Relaxed structures from a DFT study of a free-standing 1.25 nm thick (110) film of PtAl2 (Fm-3m); 6 atomic layers

They can include metastable forms, forms that only their symmetry keeps from distorting, and reference structures, such as a clean host or a free molecule. Many lattices were held, and may come from another functional.

A film (12 Al and 6 Pt atoms), relaxed in PBEsol:
18
Lattice="4.172 0 0 0 5.9 0 0 0 25.4" pbc="T T F"
Pt 0 0 7.578
Al 2.086 1.391 7.589
Al 2.086 4.509 7.589
Pt 2.086 2.95 9.54
Al 0 1.471 9.601
Al 0 4.429 9.601
Pt 0 0 11.664
Al 2.086 1.478 11.653
Al 2.086 4.422 11.653
Al 0 1.472 13.747
Pt 2.086 2.95 13.736
Al 0 4.428 13.747
Al 2.086 1.479 15.799
Al 2.086 4.421 15.799
Pt 0 0 15.86
Al 0 1.559 17.811
Pt 2.086 2.95 17.822
Al 0 4.341 17.811

A film (12 Al and 6 Pt atoms), relaxed in r2SCAN:
18
Lattice="4.172 0 0 0 5.9 0 0 0 25.4" pbc="T T F"
Pt 0 0 7.563
Al 2.086 1.383 7.591
Al 2.086 4.517 7.591
Pt 2.086 2.95 9.528
Al 0 1.465 9.595
Al 0 4.435 9.595
Pt 0 0 11.666
Al 2.086 1.479 11.65
Al 2.086 4.421 11.65
Al 0 1.471 13.75
Pt 2.086 2.95 13.734
Al 0 4.429 13.75
Al 2.086 1.485 15.805
Al 2.086 4.415 15.805
Pt 0 0 15.872
Al 0 1.567 17.809
Pt 2.086 2.95 17.837
Al 0 4.333 17.809
